compound, space group, case, functional, result
FeCo, Cmmm, "-3% biaxial strain in the (001) plane, other dimensions held", GGA-PBEsol, mean distance to the closest neighbouring atom 2.365 Å; shortest Co–X distance (X in the first shell) 2.365 Å; maximum distance from Co to its first-shell neighbors 2.396 Å
HgCd2BeTe4, Pm, "+1.5% biaxial strain in the (010) plane, other dimensions held", GGA-PBE, mean distance to the closest neighbouring atom 2.689 Å; shortest Hg–X distance (X in the first shell) 2.878 Å; maximum distance from Hg to its first-shell neighbors 2.906 Å
Ba3HfTi2O9, Cmmm, "+2% uniaxial strain along [100], other dimensions held", GGA-PBE, mean distance to the closest neighbouring atom 2.189 Å; shortest Hf–X distance (X in the first shell) 2.054 Å; maximum distance from Hf to its first-shell neighbors 2.126 Å
SnGe3Si2N8, Pm, +2.25% shear strain between [001] and [010], GGA-PBEsol, mean distance to the closest neighbouring atom 1.801 Å; shortest Sn–X distance (X in the first shell) 1.953 Å; maximum distance from Sn to its first-shell neighbors 2.036 Å